First-principles data

Within r2SCAN on HSE06 geometries, a substitutional sulfur impurity at the oxygen site adjacent to a substitutional tungsten impurity at the hafnium site in monoclinic hafnium dioxide [P2₁/c] (charge -1, spin 3/2, on the O site with 3 Hf at a mean 2.08 Å, about C1 symmetry, nucleus: Hf with 7 O at 2.05 to 2.31 Å, 3.13 Å from the atom with the most spin) (remark: hardly checked against measurements for such a metal; the isotropic part lacks core polarization) is found to have an isotropic ¹⁷⁷Hf hyperfine coupling a of 5.42 MHz and an axial ¹⁷⁷Hf hyperfine coupling b (A∥ = a + 2b) of -0.14 MHz.